vdW-DF-cx run on double perovskite La₂LiSbO₆(010) surface, 5.7 Å film (remark: doubtful: it includes the strain energy of another functional's geometry) finished: E_surf = 1.48 J/m^2
r2SCAN run on Pd3Au4Cu in C2/m, (010) surface, 6.0 Å film finished: E_surf = 1.40 J/m^2